## adsorbed SiCl4 on the hydroxylated (-111) surface of monoclinic HfO2, with 2.3 terminal and 2.3 bridging OH groups per nm², adsorbed as the whole molecule, 0.76 per square nanometre
rev-vdW-DF2//r2SCAN+rVV10 results
remark: not checked against measurements; at best metastable, as a reacted form is lower in r2SCAN+rVV10
Ead (negative values indicate attraction to the surface): -1.05 eV

## MeSH adsorbed on hydroxylated monoclinic ZrO2(-111), with 4.5 bridging OH per nm², adsorbed as the whole molecule, 0.75 per square nanometre
ωB97M-V//r2SCAN+rVV10 results
remark: not checked against measurements; at best metastable, as a reacted form is lower in r2SCAN+rVV10
Ead (negative values indicate attraction to the surface): -0.89 eV

## CH3 adsorbed on Si-terminated PtSi(011) (axes b < a < c)
r2SCAN+rVV10//rev-vdW-DF2 results
remark: the same calculation in rev-vdW-DF2 missed its lab check
adsorption energy, with more negative values meaning stronger binding: -3.08 eV
formation energy with CH4(g) and H2(g) as reference states: -0.73 eV

## MoO2F2* on Mo(321)
optB88-vdW//rev-vdW-DF2 results
remark: the same calculation in rev-vdW-DF2 missed its lab check; some starts fell apart, so it may be short-lived
adsorption energy, with more negative values meaning stronger binding: -5.16 eV
E_f (vs. Mo(s), HF(g), H2O(g), H2(g)): -5.94 eV

## atomic F adsorbed on bare hexagonal La2O3(0001), coverage of 0.83 × 10¹⁴ cm⁻²
HSE06-D3//r2SCAN+rVV10 results
remark: not checked against measurements
Ead (negative values indicate attraction to the surface): -2.68 eV
adsorption energy referenced to half a gas-phase F2 molecule: -1.91 eV

## TiCl4 on an initially clean TiO2(101) surface, anatase polymorph, adsorbed as the whole molecule, 0.86 per square nanometre
RPA@PBEsol//r2SCAN+rVV10 results
remark: not checked against measurements
Ead (negative values indicate attraction to the surface): -1.41 eV

## SiI3N(C(CH3)(NCH3))(CH3)/Si-terminated NiSi2(111)
optB88-vdW//rev-vdW-DF2 results
remark: the same calculation in rev-vdW-DF2 missed its lab check; a lower, chelated state may have been missed
adsorption energy, with more negative values meaning stronger binding: -0.85 eV
formation energy relative to CH4(g), NH3(g), SiH4(g), HI(g) and H2(g): 0.85 eV

## ZnMe2 adsorbed on Si(111), with one H on each top Si atom, adsorbed as the whole molecule, 0.87 per square nanometre
r2SCAN+rVV10 results
remark: not checked against measurements
Ead (negative values indicate attraction to the surface): -0.25 eV

## Ta(NtBu)(NMe2)3 adsorbed on bare Cu(111), coverage 0.67 per nm², intact
vdW-DF2 results
remark: the same calculation in r2SCAN+rVV10 missed its lab check
Ead (negative values indicate attraction to the surface): -0.51 eV

## CO(ads) on O-precovered Ir(111) with an O areal density of 9.7 × 10^14 cm⁻², cell cross-section 1.03 nm^2
rev-vdW-DF2 results
remark: this method missed its lab check on clean surfaces; the layer rearranges into a higher form than its reference, and a lower one may exist; the search may have missed a lower arrangement of the layer
adsorption energy, with more negative values meaning stronger binding: -1.54 eV
change in adsorbate binding energy from the clean surface (positive = weakened, negative = strengthened): 0.64 eV

## Si2H6 on am-Al2O3 with a surface OH concentration of 7.2×10¹⁴ cm⁻², adsorbed as the whole molecule, 0.90 per square nanometre
ωB97M-V//r2SCAN+rVV10 results
remark: not checked against measurements; one small patch, and a learned potential made the glass; the surface is metastable, as it has a lower form
Ead (negative values indicate attraction to the surface): -0.69 eV

## SiHF3 on Co/Si-terminated CoSi(100)
optB88-vdW//rev-vdW-DF2 results
remark: the same calculation in rev-vdW-DF2 missed its lab check
adsorption energy, with more negative values meaning stronger binding: -1.15 eV
energy of formation from HF(g), SiH4(g) and H2(g): -5.22 eV

## SiCl2 on Si/Ti-terminated Ti5Si3(0001)
rev-vdW-DF2 results
remark: this method missed its lab check; the program warned about an electronic state; some starts fell apart, so it may be short-lived
adsorption energy, with more negative values meaning stronger binding: -3.59 eV
energy of formation from HCl(g), SiH4(g) and H2(g): -3.79 eV

## CH3 adsorbed on Al-terminated θ-CuAl2(001) precovered with 8.2 CH3 per nm², cell cross-section 1.46 nm^2
optB88-vdW//rev-vdW-DF2 results
remark: the same calculation in rev-vdW-DF2 missed its lab check on clean surfaces; the surface itself rearranges; the layer rearranges into a higher form than its reference, and a lower one may exist
adsorption energy, with more negative values meaning stronger binding: -1.29 eV
change in adsorbate binding energy from the clean surface (positive = weakened, negative = strengthened): 1.00 eV

## SiH3I surface species on an WSi2(112) slab (tetragonal, Si-terminated)
RPBE//rev-vdW-DF2 results
remark: the same calculation in rev-vdW-DF2 missed its lab check
adsorption energy, with more negative values meaning stronger binding: 0.12 eV
energy of formation from SiH4(g), HI(g) and H2(g): -0.49 eV

## Ni(PF3)4 on Al/Ni-terminated NiAl(110)
rev-vdW-DF2 results
remark: this method missed its lab check
adsorption energy, with more negative values meaning stronger binding: -0.45 eV
E_f (vs. Ni(s), HF(g), PH3(g), H2(g)): -7.96 eV

## EtSH adsorbed on α-cristobalite SiO2(101) with 2.4 OSiMe3 and 2.4 OH per nm², adsorbed as the whole molecule, 0.61 per square nanometre
RPA+rSE@PBEsol//r2SCAN+rVV10 results
remark: not checked against measurements; one of several forms of this termination
Ead (negative values indicate attraction to the surface): -0.50 eV

## HfI4 adsorbed on bare Cu2O(111), coverage 0.81 per nm², intact
r2SCAN+rVV10 results
remark: not checked against measurements; partly dissociated, with a bond stretched by over 18%; the surface is metastable, as it has a lower form; at best metastable, as a reacted form is lower in r2SCAN+rVV10; a bond of the surface opens
Ead (negative values indicate attraction to the surface): -5.17 eV

## O2(ads) on the mixed Mo–Si termination of tetragonal MoSi2(110)
optB88-vdW//rev-vdW-DF2 results
remark: the same calculation in rev-vdW-DF2 missed its lab check; some starts fell apart, so it may be short-lived
adsorption energy, with more negative values meaning stronger binding: -2.87 eV
formation energy with H2O(g) and H2(g) as reference states: 1.90 eV

## MoF4 adsorbed on the Si-terminated Mo3Si(110) surface
r2SCAN+rVV10//rev-vdW-DF2 results
remark: the same calculation in rev-vdW-DF2 missed its lab check; a bond is so stretched that an adsorbate may be little more than its pieces
adsorption energy, with more negative values meaning stronger binding: -3.32 eV
E_form (ref. Mo(s), HF(g), H2(g)): -3.33 eV

## AlCl adsorbed on the Al-terminated Al3Ti(110) surface
r2SCAN+rVV10//rev-vdW-DF2 results
remark: the same calculation in rev-vdW-DF2 missed its lab check
adsorption energy, with more negative values meaning stronger binding: -2.51 eV
E_form (ref. Al(s), HCl(g), H2(g)): -1.75 eV

## atomic F on the Cl-terminated Ge(111) surface, with every outermost Ge atom capped by one Cl, coverage of 0.80 × 10¹⁴ cm⁻²
r2SCAN+rVV10 results
remark: not checked against measurements; the gap nearly closes, so it's sensitive to the cell and method
Ead (negative values indicate attraction to the surface): -2.59 eV
adsorption energy referenced to half a gas-phase F2 molecule: -1.73 eV

## BHCl2* on W(110)
r2SCAN+rVV10//rev-vdW-DF2 results
remark: the same calculation in rev-vdW-DF2 missed its lab check
adsorption energy, with more negative values meaning stronger binding: -2.79 eV
energy of formation from HCl(g), BH3(g) and H2(g): -4.56 eV

## NF3 adsorbed on bare Ru(0001), coverage 0.99 per nm², intact
rev-vdW-DF2 results
remark: the same calculation in r2SCAN+rVV10 missed its lab check; at best metastable, as a reacted form is lower in r2SCAN+rVV10
Ead (negative values indicate attraction to the surface): -0.51 eV